First-principles data

According to DFT-HSE06, rhombohedral AgAsTeO₆ [R3] has a calculated band gap of 2.48 eV.